DFT results

## Pb$_{5}$S$_{7}$Sn$_{2}$ in P$\bar{1}$, no. 2, (010) face, 13.0 Å film
GGA-PBEsol results
electron affinity: 3.60 eV

## BeHgS$_{2}$ in R3m, no. 160, (11$\bar{2}$0) face, 7.5 Å film
DFT-LDA results
electron affinity: 4.49 eV

## CsMgInAs2 in C2/m, (010) surface, 8.8 Å film
AM05 results
electron affinity: 2.79 eV

## CaSbO4 in P-1, (100) surface, 15.4 Å film
GGA-PBEsol results
electron affinity: 4.45 eV

## HfZrV2S8 in C2/m, sheet, 2 layers
HSE06+D3(BJ) results
electron affinity: 5.73 eV

## CdHgMg$_{2}$Se$_{4}$ in P3m1, no. 156, (11$\bar{2}$0) face, 6.4 Å film
HSEsol results
electron affinity: 3.75 eV

## Br$_{2}$FY in P6$_{3}$/mmc, no. 194, two-dimensional (2D) nanosheet, 3 layers
rev-vdW-DF2 results
electron affinity: 3.78 eV

## Cl$_{3}$Ga, two-dimensional (2D) nanosheet
MGGAC results
electron affinity: 3.62 eV

## BrCsO$_{3}$ in R3m, no. 160, (11$\bar{2}$0) face, 6.4 Å film
r2SCAN+D4 results
electron affinity: 1.82 eV

## K3Sb2 in C2/c, (110) surface, 6.4 Å film
HSE06 hybrid DFT results
electron affinity: 1.33 eV

## N$_{3}$NbSr$_{2}$ in C2/c, no. 15, (001) face, 12.5 Å film
r2SCAN meta-GGA results
electron affinity: 1.87 eV

## BiI$_{2}$S$_{2}$Sb in Pmn2$_{1}$, no. 31, two-dimensional (2D) nanosheet, 2 layers
rev-vdW-DF2 results
electron affinity: 4.26 eV

## In4GaAs5 in I-4m2, (100) surface, 8.5 Å film
r2SCAN+D3(BJ)-ATM results
electron affinity: 3.97 eV

## CaZnO2 in Pnma, (001) surface, 5.3 Å film
TM results
electron affinity: 3.17 eV

## HfSSe in P2$_{1}$/m, no. 11, two-dimensional (2D) nanosheet, 2 layers
rev-vdW-DF2 results
electron affinity: 5.28 eV

## Pt$_{2}$Se$_{10}$Sn$_{2}$Ti in C2/m, no. 12, two-dimensional (2D) nanosheet, 2 layers
r2SCAN+D3(BJ) results
electron affinity: 5.44 eV